According to r2SCAN+rVV10, TiO2 in the rutile structure (-2% biaxially strained (110) film, Imma structure) (remark: not checked against measurements) has an O weight at the valence band maximum (VBM) of 0.96, a relative contribution of Ti orbitals to the CB edge of 0.95 and a relative contribution of O orbitals to the CB edge of 0.05.